Computed values

Crystal  Space group  Case  Functional  Remark  Result
LuHfTaO₃  P6̄  temperature: 300  hybrid DFT (HSE06)  -  phonon thermal conductivity in the direction of highest conductivity at 300 K from HSE06 Boltzmann transport calculations 23.57 W/(m K); average lattice thermal conductivity without isotope scattering at 300 K from the Boltzmann transport equation using HSE06 18.74 W/(m K); 4ph share of the total scattering rate of heat-carrying phonons at 300 K (HSE06 phonon BTE) 3.4 %; MFP below which phonons contribute 50% of κ_lat at 300 K (HSE06, BTE) 46.1 nm; κ_lat (a axis, 300 K, HSE06 BTE) 16.13 W/(m K); lattice thermal conductivity along the b axis at 300 K from the Boltzmann transport equation with HSE06 16.13 W/(m K)
ScWO₄  C2/m  temperature: 300  hybrid DFT (HSE06)  -  phonon thermal conductivity in the direction of highest conductivity at 300 K from HSE06 Boltzmann transport calculations 22.77 W/(m K); average lattice thermal conductivity without isotope scattering at 300 K from the Boltzmann transport equation using HSE06 14.55 W/(m K); 4ph share of the total scattering rate of heat-carrying phonons at 300 K (HSE06 phonon BTE) 4.1 %; MFP below which phonons contribute 50% of κ_lat at 300 K (HSE06, BTE) 33.6 nm; κ_lat (a axis, 300 K, HSE06 BTE) 9.85 W/(m K); lattice thermal conductivity along the b axis at 300 K from the Boltzmann transport equation with HSE06 22.77 W/(m K)
Be₂B₂O₅  Cm  temperature: 300  hybrid DFT (HSE06)  -  phonon thermal conductivity in the direction of highest conductivity at 300 K from HSE06 Boltzmann transport calculations 189.86 W/(m K); average lattice thermal conductivity without isotope scattering at 300 K from the Boltzmann transport equation using HSE06 113.20 W/(m K); 4ph share of the total scattering rate of heat-carrying phonons at 300 K (HSE06 phonon BTE) 2.0 %; MFP below which phonons contribute 50% of κ_lat at 300 K (HSE06, BTE) 128.2 nm; κ_lat (a axis, 300 K, HSE06 BTE) 80.09 W/(m K); lattice thermal conductivity along the b axis at 300 K from the Boltzmann transport equation with HSE06 189.86 W/(m K)
MgFeGe(PO₄)₃  R3c  temperature: 300  hybrid DFT (HSE06)  without scattering by spins  phonon thermal conductivity in the direction of highest conductivity at 300 K from HSE06 Boltzmann transport calculations 3.59 W/(m K); average lattice thermal conductivity without isotope scattering at 300 K from the Boltzmann transport equation using HSE06 3.48 W/(m K); κ_lat (a axis, 300 K, HSE06 BTE) 3.59 W/(m K); lattice thermal conductivity along the b axis at 300 K from the Boltzmann transport equation with HSE06 3.59 W/(m K); component of the lattice thermal conductivity tensor along c at 300 K (DFT-HSE06, BTE) 3.26 W/(m K)